A thin (111)-oriented layer of Y₆Al₂C (~11 Å thick, indexed on the ordered crystal's axes) was studied in r2SCAN, where its density of states within about 0.2 eV of the Fermi level equals 0.620 states/eV per atom. Au₃In₅Sb (Imm2, no. 44) was studied in GAM, where its density of states within about 0.2 eV of the Fermi level equals 0.328 states/eV per atom. a La₃Al₃Si(010) slab (Imm2, no. 44) (8.8 Å thick) was studied in r2SCAN, where its density of states within about 0.2 eV of the Fermi level equals 0.838 states/eV per atom. Within LDA, V5Cr4Ni (P4/mmm) is found to have a density of states within about 0.2 eV of the Fermi level of 1.055 states/eV per atom.